DFT results

| crystal | space group | system | method | energy of formation [eV] |
|---|---|---|---|---|
| MgTi3C | Pm-3m | neutral Mg-on-Ti antisite, 40-atom cell, from the pure elements | r²SCAN | 1.31 |